Calculated properties

[SevenNet-l3i5 (machine-learned potential)] L12 NiAu3: V/N = 16.4 Å3/atom
[rev-vdW-DF2] GeBiGaS4 in R3m: formation energy = -0.45 eV/atom